At the AM05 level, tellurium substituting for bromine in ordered Ca<sub>2</sub>NBr<sub>0.5</sub>I<sub>0.5</sub> (space group R-3m, rhombohedral) (1 out of 4) (remark: doubtful: the moment doesn't fit the electron count, so bands are partly filled on this k-mesh) shows a M<sub>tot</sub> per cell of 0.535 μB and a maximum spin magnetic moment on a single atom of 0.081 μB. According to DFT (PBEsol), selenium substituting for bromine in ordered FrCl<sub>0.25</sub>Br<sub>0.75</sub> (space group Pm-3m, cubic) (1 out of 12) has a M<sub>tot</sub> per cell of 1 μB and a maximum spin magnetic moment on a single atom of 0.809 μB. At the DFT (r2SCAN) level, a neutral missing selenium atom in Ca2 Mn2 O2 S1 Se1 (space group P1, triclinic) (32-atom supercell) shows a M<sub>tot</sub> per cell of 0.000 μB and a maximum spin magnetic moment on a single atom of 3.996 μB. According to r²SCAN+rVV10, antimony substituting for selenium in Hf1 Pt1 S2 Se2 (space group P-3m1, trigonal) (1 out of 8) has a M<sub>tot</sub> per cell of 1 μB and a maximum spin magnetic moment on a single atom of 0.281 μB. According to SCAN, manganese substituting for rhodium in Ag1 Ca1 H6 Rh1 (space group F-43m, cubic) (1 out of 4) has a M<sub>tot</sub> per cell of 2 μB and a maximum spin magnetic moment on a single atom of 2.108 μB. According to DFT (r2SCAN), titanium substituting for indium in ordered YSc<sub>0.5</sub>In<sub>0.5</sub>N<sub>2</sub> (space group Pmm2, orthorhombic) (1 out of 4) (remark: doubtful) has a M<sub>tot</sub> per cell of 0.320 μB and a maximum spin magnetic moment on a single atom of 0.110 μB. At the DFT (PBEsol) level, vanadium substituting for tellurium in Li2 O6 Si1 Te1 (space group R3, rhombohedral) (1 out of 7) shows a M<sub>tot</sub> per cell of 1 μB and a maximum spin magnetic moment on a single atom of 0.167 μB. At the DFT (PBEsol) level, a neutral In vacancy (next to 4 As) in In5As4Sb (space group Cm) (30-atom cell) (remark: doubtful) shows a M<sub>tot</sub> per cell of 0.185 μB and a maximum spin magnetic moment on a single atom of 0.024 μB. According to DFT (r2SCAN), strontium substituting for potassium in beta-KP<sub>2</sub>SbSe<sub>6</sub> (1 out of 4) has a M<sub>tot</sub> per cell of 1 μB and a maximum spin magnetic moment on a single atom of 0.321 μB. At the DFT (PBEsol) level, silicon substituting for lithium in cation-ordered rocksalt Li<sub>3</sub>NbO<sub>4</sub> (1 out of 12) shows a M<sub>tot</sub> per cell of 0.969 μB and a maximum spin magnetic moment on a single atom of 0.184 μB. At the rev-vdW-DF2 level, rhenium substituting for aluminum (site 1 of 2) in Al2 Ca1 O4 (space group P2<sub>1</sub>/m, monoclinic) (1 out of 8) shows a M<sub>tot</sub> per cell of 2.001 μB and a maximum spin magnetic moment on a single atom of 1.582 μB. At the B1WC level, boron substituting for germanium in Ba2 Ge1 P2 (space group P2<sub>1</sub>/c, monoclinic) (1 out of 8) shows a M<sub>tot</sub> per cell of 0.993 μB and a maximum spin magnetic moment on a single atom of 0.112 μB. According to DFT (LDA), bismuth substituting for selenium (site 2 of 3) in Mo2 S3 Se3 W1 (space group P3m1, trigonal) (1 out of 12) (remark: doubtful: the moment doesn't fit the electron count, so bands are partly filled on this k-mesh) has a M<sub>tot</sub> per cell of 0.780 μB and a maximum spin magnetic moment on a single atom of 0.093 μB. According to r²SCAN+D3(BJ)-ATM, Ge substituting for Bi in Sr3Bi2Se6 (space group R-3m) (1 in 6) has a M<sub>tot</sub> per cell of 1 μB and a maximum spin magnetic moment on a single atom of 0.214 μB. According to DFT (r2SCAN), a neutral interstitial hydrogen atom in F6 Ir1 Na1 Rb1 (space group P312, trigonal) (27-atom supercell) has a M<sub>tot</sub> per cell of 2 μB and a maximum spin magnetic moment on a single atom of 0.538 μB. According to DFT (PBEsol), selenium substituting for nitrogen in B1 C4 Cu1 N4 (space group P-43m, cubic) (1 out of 16) has a M<sub>tot</sub> per cell of 1 μB and a maximum spin magnetic moment on a single atom of 0.323 μB. According to B3LYP, Mo substituting for As in Cu3As2O8 (space group P-1) (1 in 4) (remark: not the ground state) has a M<sub>tot</sub> per cell of 5 μB and a maximum spin magnetic moment on a single atom of 0.751 μB. According to rVV10, oxygen substituting for chlorine (site 3 of 3) in Cl3 N3 Ti1 (space group P-1, triclinic) (with 8.33% oxygen) has a M<sub>tot</sub> per cell of 1 μB and a maximum spin magnetic moment on a single atom of 0.456 μB. At the hybrid DFT (HSE06) level, Al substituting for Rh in Mn3RhN (space group P-4m2) (1 in 8) shows a M<sub>tot</sub> per cell of 0.364 μB and a maximum spin magnetic moment on a single atom of 3.670 μB. At the WC level, tin substituting for molybdenum in Mo1 O4 Zn1 (space group P2/c, monoclinic) (1 out of 4) shows a M<sub>tot</sub> per cell of 2 μB and a maximum spin magnetic moment on a single atom of 0.646 μB. According to DFT (PBEsol), C substituting for N (next to 6 Y) in YScN2 (space group P-3m1) (1 in 24) (remark: doubtful) has a M<sub>tot</sub> per cell of 0.500 μB and a maximum spin magnetic moment on a single atom of 0.256 μB. According to r²SCAN+rVV10, palladium substituting for zinc in Zn<sub>2</sub>SiO<sub>4</sub>-II (1 out of 12) has a M<sub>tot</sub> per cell of 2 μB and a maximum spin magnetic moment on a single atom of 1.339 μB. At the DFT (r2SCAN) level, carbon substituting for nitrogen (site 1 of 3) in N5 Sc4 Y1 (space group R-3m, rhombohedral) (1 out of 15) (remark: doubtful: the moment doesn't fit the electron count, so bands are partly filled on this k-mesh) shows a M<sub>tot</sub> per cell of 0.816 μB and a maximum spin magnetic moment on a single atom of 0.240 μB. According to DFT (LDA), iridium substituting for tin in rocksalt SnSe (space group Fm-3m, cubic) (1 out of 16) (remark: doubtful: the moment doesn't fit the electron count, so bands are partly filled on this k-mesh) has a M<sub>tot</sub> per cell of 0.659 μB and a maximum spin magnetic moment on a single atom of 0.158 μB. At the DFT (r2SCAN) level, a neutral iron interstitial in Ag2 Fe1 O8 Rb1 V2 (space group P-3, trigonal) (42-atom supercell) (remark: not the ground state) shows a M<sub>tot</sub> per cell of 17 μB and a maximum spin magnetic moment on a single atom of 3.835 μB. At the DFT (PBEsol) level, chromium substituting for nickel in trirutile NiTa<sub>2</sub>O<sub>6</sub> (with 25% chromium) shows a M<sub>tot</sub> per cell of 8.094 μB and a maximum spin magnetic moment on a single atom of 2.494 μB. According to SCAN, Bi substituting for Te in FrKAg2Te2 (space group P-3m1) (1 in 8) (remark: doubtful: the moment doesn't fit the electron count, so bands are partly filled on this k-mesh) has a M<sub>tot</sub> per cell of 0.537 μB and a maximum spin magnetic moment on a single atom of 0.113 μB. At the BEEF-vdW level, sulfur substituting for oxygen in Cs4 O4 Ru1 (space group I4/m, tetragonal) (1 out of 16) (remark: not the ground state) shows a M<sub>tot</sub> per cell of 8 μB and a maximum spin magnetic moment on a single atom of 1.307 μB. At the mBJ level, palladium substituting for silicon in β-NaFeO2-type MgSiN<sub>2</sub> (1 out of 8) shows a M<sub>tot</sub> per cell of 2 μB and a maximum spin magnetic moment on a single atom of 0.770 μB. According to r²SCAN+rVV10, iron substituting for aluminum in YAP (YAlO<sub>3</sub>) (1 out of 8) has a M<sub>tot</sub> per cell of 5 μB and a maximum spin magnetic moment on a single atom of 4.027 μB. According to hybrid DFT (HSE06), a neutral interstitial oxygen atom in Am1 Cl3 (space group P6<sub>3</sub>/m, hexagonal) (24-atom supercell) has a M<sub>tot</sub> per cell of 34 μB and a maximum spin magnetic moment on a single atom of 5.780 μB. According to r²SCAN+D3(BJ), a neutral chlorine-on-vanadium antisite defect in Al2 Cl8 V1 (space group C2/c, monoclinic) (44-atom supercell) has a M<sub>tot</sub> per cell of 8 μB and a maximum spin magnetic moment on a single atom of 2.424 μB.